Simulation summary

Compound	Symmetry	Theory	Remark	Electron band mass [m_e]
In3GaP3Sb	Cm	MVS	-	0.13
Hf3Si4C7	R3m	HSE06	-	0.66
BaZrAs2O8	P-3m1	r2SCAN	-	0.70
BaSr2CaS4	Cmmm	PBEsol	doubtful	0.42
GaAl2As3	C2221	rMGGAC	doubtful	0.36
TiSiC2	Pmn21	mBEEF	-	0.58
SnHgS2	R-3m	r2SCAN	doubtful: the gap is so narrow that the bands may be inverted	0.27
Ga4AlP2BiSb2	Cm	r2SCAN	doubtful	0.05
RbMgP	P4/nmm	LDA	-	0.16
TiRuIrAl	F-43m	r2SCAN	-	0.43
Ba2ZrPdO6	Fm-3m	mBEEF	doubtful	0.38
LiLu2AuO2Te2	P-4m2	revTPSS	-	0.76
Rb2KInBr4	P2/m	r²SCAN+rVV10+SOC	-	0.58
SnTi2S6	C2/m	revTPSS	-	0.69
LuSbCl6	C2	PBEsol+D3(BJ)	doubtful	2.55
NiAgC4N4	Cmcm	r²SCAN+rVV10	doubtful	1.24
Ti2Si3C5	Imm2	r2SCAN	-	0.49
MgAgGaSe2S	P1	r²SCAN+D3(BJ)	-	0.17
Na2Li2HfO4	C2/m	r2SCAN	-	0.60
Na2AgF3	Immm	PBEsol	-	0.53
SbAsO4	I41md	r2SCAN	-	0.64
Zn2Ga2O5	R3m	vdW-DF-cx	-	0.20
RbCu3Se2	P-3m1	HLE17	-	0.58
CsKScBiTe4	P2/m	r2SCAN	doubtful	0.26